{"compound": "hydroxylated monoclinic ZrO2(-111), with 4.5 bridging OH per nm²", "system": "O atom (in C2H3O2; bonded to C, and to Zr of the surface) of reacted acetic acid (split into C2H3O2 (on Zr) and H (on O)), coverage 0.75 per nm²", "method": "r2SCAN ΔSCF on r2SCAN+rVV10 geometries", "remark": "its lab check passed, but had no case like this; other products may be lower", "core-level O 1s binding energy (from the vacuum level of the adsorbate-free surface, calibrated to one measured line) [eV]": 536.42, "core-level O 1s binding-energy shift (relative to the substrate's own line) [eV]": 1.76, "initial-state part of the O 1s shift (relative to the substrate's own line) [eV]": 0.66, "final-state (screening) part of the O 1s shift (relative to the substrate's own line) [eV]": 1.10}
{"compound": "bare (111) surface of cubic bixbyite Y₂O₃", "system": "surface O atom (bonded to 3 Y, and to Mo of the adsorbate; 0.1 Å below the adsorbate-free surface's top heavy atom; one of 2 alike) beside reacted MoO2Cl2 (split into ClMoO2 (on O and Y) and Cl (on Y)), surface concentration Γ = 0.52 nm⁻²", "method": "r2SCAN ΔSCF on r2SCAN+rVV10 geometries", "remark": "its lab check passed, but had no case like this; other products may be lower", "core-level O 1s binding energy (from the vacuum level of the adsorbate-free surface, calibrated to one measured line) [eV]": 534.58, "core-level O 1s binding-energy shift (relative to the substrate's own line) [eV]": 0.77, "initial-state part of the O 1s shift (relative to the substrate's own line) [eV]": 0.84, "final-state (screening) part of the O 1s shift (relative to the substrate's own line) [eV]": -0.07}
{"compound": "hydroxylated α-cristobalite SiO₂(101) (single silanols, 4.9 OH/nm²)", "system": "surface O atom (bonded to Si, and to Hf of the adsorbate; 0.4 Å below the adsorbate-free surface's top heavy atom) beside the adsorbed product of the step O-Hf(C5H5)(NMe2)2* + H2O → O-Hf(C5H5)(NMe2)(OH)* + HNMe2 (earlier: HfCp(NMe2)3 binds at O-H and loses NMe2 as HNMe2), surface concentration Γ = 0.61 nm⁻²", "method": "HSE06 ΔSCF on r2SCAN+rVV10 geometries", "remark": "its lab check passed, but had no case like this; the product may have lower forms", "core-level O 1s binding energy (from the vacuum level of the adsorbate-free surface, calibrated to one measured line) [eV]": 536.59, "core-level O 1s binding-energy shift (relative to the substrate's own line) [eV]": -1.36}
{"compound": "hydroxylated (0001) surface of α-Al₂O₃ with a bridging OH density of 15.3 nm⁻²", "system": "surface O atom (bonded to H and 2 Al, and to Al of the adsorbate; 0.1 Å above the adsorbate-free surface's top heavy atom; one of 2 alike) beside the adsorbed product of the step O-H* + AlCl3 → O-AlCl2* + HCl, surface concentration Γ = 0.73 nm⁻²", "method": "PBEsol ΔSCF on r2SCAN+rVV10 geometries", "remark": "its lab check passed, but had no case like this; the product may have lower forms", "core-level O 1s binding energy (from the vacuum level of the adsorbate-free surface, calibrated to one measured line) [eV]": 536.55, "core-level O 1s binding-energy shift (relative to the substrate's own line) [eV]": 2.21}
{"compound": "bare rutile GeO2(110)", "system": "surface O atom (bonded to 3 Ge; 2.4 Å below the surface's top heavy atom; one of 6 alike)", "method": "r2SCAN ΔSCF on r2SCAN+rVV10 geometries", "remark": "its lab check passed, but had no case like this", "core-level O 1s binding energy (from the vacuum level, calibrated to one measured line) [eV]": 537.31, "core-level O 1s binding-energy shift (relative to the substrate's own line) [eV]": -0.69, "initial-state part of the O 1s shift (relative to the substrate's own line) [eV]": -0.66, "final-state (screening) part of the O 1s shift (relative to the substrate's own line) [eV]": -0.03}
{"compound": "β-Si₃N₄(0001) surface with 6.0 NH₂ and 6.0 NH groups per nm²", "system": "O atom (in C5HF6O2, which has no bond to the surface; bonded to C; accepting an H bond from N; one of 2 alike) of reacted hexafluoroacetylacetone (enol) (split into C5HF6O2 (with no bond to the surface) and H (on N)), surface concentration Γ = 0.67 nm⁻²", "method": "PBEsol ΔSCF on r2SCAN+rVV10 geometries", "remark": "its lab check passed, but had no case like this; other products may be lower", "core-level O 1s binding energy (from the vacuum level of the adsorbate-free surface, calibrated to one measured line) [eV]": 535.18}
{"compound": "clean amorphous InGaZnO₄", "system": "surface O atom (bonded to Zn and 2 Ga; 0.9 Å below the surface's top heavy atom)", "method": "PBEsol ΔSCF on r2SCAN+rVV10 geometries", "remark": "its lab check passed, but had no case like this; one small patch, and a learned potential made the glass", "core-level O 1s binding energy (from the vacuum level, calibrated to one measured line) [eV]": 537.25, "core-level O 1s binding-energy shift (relative to the substrate's own line) [eV]": 1.16}
{"compound": "SiO₂ on 4H-SiC(0001) and (000-1) (model 2)", "system": "mean line of the regular O atoms inside the amorphous SiO2 in a stack", "method": "PBEsol ΔSCF on HSE06 geometries", "remark": "one small model of the interface", "core-level O 1s binding energy (from the valence band maximum of 4H-SiC, calibrated to one measured line) [eV]": 531.71}
{"compound": "bare (101̄0) face of GaN", "system": "O atom (bonded to C, and to Ga of the surface) of intact adsorbed acetic acid, surface concentration Γ = 1.01 nm⁻²", "method": "PBEsol ΔSCF on r2SCAN+rVV10 geometries", "remark": "its lab check passed, but had no case like this; at best metastable, as a reacted form is lower", "core-level O 1s binding energy (from the vacuum level of the adsorbate-free surface, calibrated to one measured line) [eV]": 535.36}
{"compound": "Ru(0001)-p(2×2)-O (θ = 1/4, hcp sites)", "system": "surface O atom (bonded to 3 Ru, and to Si of the adsorbate; 0.1 Å above the adsorbate-free surface's top heavy atom) beside intact adsorbed SiH2I2, surface concentration Γ = 0.99 nm⁻²", "method": "RPBE ΔSCF on r2SCAN+rVV10 geometries", "remark": "its lab check passed, but had no case like this; at best metastable, as a reacted form is lower", "core-level O 1s binding energy (from the Fermi level, calibrated to one measured line) [eV]": 530.83}
{"compound": "amorphous HfO₂ with 6.7 OH groups/nm²", "system": "surface O atom (bonded to 2 H and Hf; donating an H bond to F; 0.4 Å above the adsorbate-free surface's top heavy atom) beside intact adsorbed WF6, surface concentration Γ = 0.84 nm⁻²", "method": "PBEsol ΔSCF on r2SCAN+rVV10 geometries", "remark": "its lab check passed, but had no case like this; one small patch, and a learned potential made the glass; partly dissociated, with a bond stretched by over 18%; a bond of the surface opens", "core-level O 1s binding energy (from the vacuum level of the adsorbate-free surface, calibrated to one measured line) [eV]": 538.73, "core-level O 1s binding-energy shift (relative to the substrate's own line) [eV]": 4.22}
{"compound": "clean Rh(111)", "system": "O atom (bonded to H and C, and to Rh of the surface) of intact adsorbed CF3COOH, surface concentration Γ = 1.01 nm⁻²", "method": "PBEsol ΔSCF on r2SCAN+rVV10 geometries", "remark": "its lab check passed, but had no case like this", "core-level O 1s binding energy (from the Fermi level, calibrated to one measured line) [eV]": 532.40}
{"compound": "clean (001)-oriented C54 TiSi₂ surface", "system": "O atom (in CO; bonded to C) of reacted CoCp(CO)2 (split into C5H5Co (on Si and Ti), CO (on Ti) and CO (on Si and Ti)), surface concentration Γ = 0.64 nm⁻²", "method": "RPBE ΔSCF on r2SCAN+rVV10 geometries", "remark": "its lab check passed, but had no case like this; the thin slab distorts; the surface is metastable, as it has a lower form; other products may be lower", "core-level O 1s binding energy (from the Fermi level, calibrated to one measured line) [eV]": 532.13}
{"compound": "GeO₂ on (001) germanium", "system": "mean line of the regular O atoms inside the amorphous GeO2 in a stack", "method": "PBEsol ΔSCF on HSE06 geometries", "remark": "one small model of the interface", "core-level O 1s binding energy (from the valence band maximum of Ge, calibrated to one measured line) [eV]": 531.73}
{"compound": "amorphous HfO2 and amorphous SiO2 between TiN(001) electrodes with 1.7 more O per nm²", "system": "O atom (bonded to 2 Si at 1.59 to 1.64 Å with an angle of 143°; 3.4 Å into the amorphous SiO2 from the electrode's outer plane) in a stack", "method": "PBEsol ΔSCF on r2SCAN geometries", "remark": "atoms' shifts narrowly missed their lab check; one small model of the interface; the oxide's binding energies are probably too high", "core-level O 1s binding energy (from the Fermi level, calibrated to one measured line) [eV]": 532.44}
{"compound": "bare Pnma-NiSi(010) (shortest cell edge along b)", "system": "O atom (bonded to C, and to Si of the surface) of intact adsorbed COS, surface concentration Γ = 0.89 nm⁻²", "method": "PBEsol ΔSCF on r2SCAN+rVV10 geometries", "remark": "its lab check passed, but had no case like this; the thin slab distorts; the surface is metastable, as it has a lower form", "core-level O 1s binding energy (from the Fermi level, calibrated to one measured line) [eV]": 531.91}
{"compound": "bare (110) face of InP", "system": "O atom (bonded to H and C) of intact adsorbed acetic acid, surface concentration Γ = 0.68 nm⁻²", "method": "r2SCAN ΔSCF on r2SCAN+rVV10 geometries", "remark": "its lab check passed, but had no case like this; less sure, as electrons probably drifted into a level that the hole pulls down", "core-level O 1s binding energy (from the vacuum level of the adsorbate-free surface, calibrated to one measured line) [eV]": 538.78}
{"compound": "Ir(111)-(2×2) with 0.25 ML of O in fcc sites", "system": "O atom (bonded to Ru, and to Ir of the surface; one of 3 alike) of intact adsorbed RuO4, surface concentration Γ = 0.98 nm⁻²", "method": "PBEsol ΔSCF on r2SCAN+rVV10 geometries", "remark": "its lab check passed, but had no case like this; a bond of the surface opens", "core-level O 1s binding energy (from the Fermi level, calibrated to one measured line) [eV]": 529.97}
{"compound": "Si(100)-2×1 surface saturated with H–Si–Si–NH₂ dimers, all oriented the same way within a row", "system": "O atom (in C2H4O2; bonded to C, and to Si of the surface) of reacted acetic acid (inserted into a surface Si-Si bond), surface concentration Γ = 0.85 nm⁻²", "method": "HSE06 ΔSCF on r2SCAN+rVV10 geometries", "remark": "other products may be lower", "core-level O 1s binding energy (from the vacuum level of the adsorbate-free surface, calibrated to one measured line) [eV]": 535.80}
{"compound": "Si0.5Ge0.5(100)-(2×1), with one H on each dimer atom", "system": "O atom (in C5H13AlO; bonded to C and Al, and to Si of the surface) of reacted AlMe2(OiPr) (inserted into a surface Ge-Si bond), coverage 0.82 per nm²", "method": "r2SCAN ΔSCF on r2SCAN+rVV10 geometries", "remark": "its lab check passed, but had no case like this; one random arrangement of the alloy; other products may be lower", "core-level O 1s binding energy (from the vacuum level of the adsorbate-free surface, calibrated to one measured line) [eV]": 537.69}
{"compound": "uncovered, distorted (100) face of TaN in its cubic phase", "system": "O atom (bonded to H and C, and to Ta of the surface) of intact adsorbed iPrOH, surface concentration Γ = 0.65 nm⁻²", "method": "r2SCAN ΔSCF on r2SCAN+rVV10 geometries", "remark": "its lab check passed, but had no case like this; the thin slab distorts; the surface is metastable, as it has a lower form; the slab is probably too thin, so it may be 0.4 eV off", "core-level O 1s binding energy (from the Fermi level, calibrated to one measured line) [eV]": 534.40}
{"compound": "gaseous propionic acid (EtCOOH)", "system": "O atom (bonded to H and C), one molecule in free space", "method": "HSE06 ΔSCF on r2SCAN+rVV10 geometries", "core-level O 1s binding energy (from the vacuum level, calibrated to one measured line) [eV]": 540.02, "core-level O 1s binding-energy shift (relative to O bonded to 2 H in gaseous H2O) [eV]": 0.12}
{"compound": "bare (100) face of MgO", "system": "surface O atom (bonded to 4 Mg, and to Si of the adsorbate; 0.6 Å above the adsorbate-free surface's top heavy atom) beside intact adsorbed Si2Cl6, surface concentration Γ = 0.71 nm⁻²", "method": "r2SCAN ΔSCF on r2SCAN+rVV10 geometries", "remark": "its lab check passed, but had no case like this; a bond of the surface opens", "core-level O 1s binding energy (from the vacuum level of the adsorbate-free surface, calibrated to one measured line) [eV]": 535.97, "core-level O 1s binding-energy shift (relative to the substrate's own line) [eV]": 2.10, "initial-state part of the O 1s shift (relative to the substrate's own line) [eV]": 2.26, "final-state (screening) part of the O 1s shift (relative to the substrate's own line) [eV]": -0.16}
{"compound": "bare Mo(110)", "system": "O atom (bonded to 2 H, and to Mo of the surface) of intact adsorbed H2O, coverage 0.89 per nm²", "method": "RPBE ΔSCF on r2SCAN+rVV10 geometries", "remark": "at best metastable, as a reacted form is lower", "core-level O 1s binding energy (from the Fermi level, calibrated to one measured line) [eV]": 533.55}
{"compound": "bare NiAl(110)", "system": "O atom (bonded to C and Si) of intact adsorbed Si(OEt)4, coverage 1.08 per nm²", "method": "RPBE ΔSCF on r2SCAN+rVV10 geometries", "remark": "its lab check passed, but had no case like this; partly dissociated, with a bond stretched by over 18%; the hole is probably overscreened in this small cell", "core-level O 1s binding energy (from the Fermi level, calibrated to one measured line) [eV]": 532.12}
{"compound": "monoclinic HfO2(010) between Mo(110) electrodes", "system": "O atom (bonded to 4 Hf at 2.12 to 2.40 Å; 4.1 Å into the monoclinic HfO2(010) from the electrode's outer plane) in a stack", "method": "PBEsol ΔSCF on r2SCAN geometries", "remark": "atoms' shifts narrowly missed their lab check; one small model of the interface; the oxide's binding energies are probably too high", "core-level O 1s binding energy (from the Fermi level, calibrated to one measured line) [eV]": 531.17}
{"compound": "amorphous Al2O3 on ZnO(11-20)", "system": "mean line of the regular O atoms inside the ZnO in a stack", "method": "HSE06 ΔSCF", "remark": "one small model of the interface", "core-level O 1s binding energy (from the valence band maximum of ZnO, calibrated to one measured line) [eV]": 528.19}
{"compound": "hydroxylated rutile SnO2(110), with 4.7 terminal OH and 4.7 bridging OH per nm²", "system": "surface O atom (bonded to Sn, and to Mo of the adsorbate; 0.1 Å above the adsorbate-free surface's top heavy atom) beside the adsorbed product of the step O-H* + MoO2Cl2 → O-MoO2Cl* + HCl, surface concentration Γ = 0.78 nm⁻²", "method": "r2SCAN ΔSCF on r2SCAN+rVV10 geometries", "remark": "its lab check passed, but had no case like this; the product may have lower forms", "core-level O 1s binding energy (from the vacuum level of the adsorbate-free surface, calibrated to one measured line) [eV]": 536.07, "core-level O 1s binding-energy shift (relative to the substrate's own line) [eV]": 0.06, "initial-state part of the O 1s shift (relative to the substrate's own line) [eV]": -0.06, "final-state (screening) part of the O 1s shift (relative to the substrate's own line) [eV]": 0.12}
{"compound": "clean Cu(111)", "system": "O atom (in MoO2; bonded to Mo, and to Cu of the surface) of the adsorbed product of the step MoO2Cl* → MoO2* + Cl* (earlier: MoO2Cl2 dissociates at its bond to Cl), surface concentration Γ = 1.14 nm⁻²", "method": "PBEsol ΔSCF on r2SCAN+rVV10 geometries", "remark": "its lab check passed, but had no case like this; the product may have lower forms", "core-level O 1s binding energy (from the Fermi level, calibrated to one measured line) [eV]": 529.71}
{"compound": "amorphous Ta₂O₅ with 4.7 OH groups/nm²", "system": "surface O atom (bonded to H and Ta; 0.3 Å below the surface's top heavy atom)", "method": "r2SCAN ΔSCF on r2SCAN+rVV10 geometries", "remark": "its lab check passed, but had no case like this; one small patch, and a learned potential made the glass; the surface is metastable, as it has a lower form", "core-level O 1s binding energy (from the vacuum level, calibrated to one measured line) [eV]": 537.35, "core-level O 1s binding-energy shift (relative to the substrate's own line) [eV]": 2.12, "initial-state part of the O 1s shift (relative to the substrate's own line) [eV]": 0.83, "final-state (screening) part of the O 1s shift (relative to the substrate's own line) [eV]": 1.29}
{"compound": "TiN(001)/amorphous HfO₂/TiN(001) with an excess of 5.2 O atoms nm⁻²", "system": "added O atom (bonded to 2 Hf at 1.88 to 1.95 Å with an angle of 137°; 4.3 Å into the amorphous HfO2 from the electrode's outer plane) at interstitial O (4.3 Å into the amorphous HfO2 from the electrode's outer plane) in a stack", "method": "PBEsol ΔSCF on r2SCAN geometries", "remark": "atoms' shifts narrowly missed their lab check; one small model of the interface; the stack has a lower, rebuilt form; includes a wider rearrangement of the stack; atoms move off their sites; the oxide's binding energies are probably too high", "core-level O 1s binding energy (from the Fermi level, calibrated to one measured line) [eV]": 529.71}
{"compound": "Ge(100)-2×1 surface saturated with H–Ge–Ge–OH dimers, all oriented the same way within a row", "system": "surface O atom (bonded to H and Ge, and to Si of the adsorbate; donating an H bond to Cl; level with the adsorbate-free surface's top heavy atom) beside reacted SiMe3Cl (split into C3H9Si (on O) and Cl (with no bond to the surface)), surface concentration Γ = 0.78 nm⁻²", "method": "HSE06 ΔSCF on r2SCAN+rVV10 geometries", "remark": "its lab check passed, but had no case like this; other products may be lower", "core-level O 1s binding energy (from the vacuum level of the adsorbate-free surface, calibrated to one measured line) [eV]": 537.11}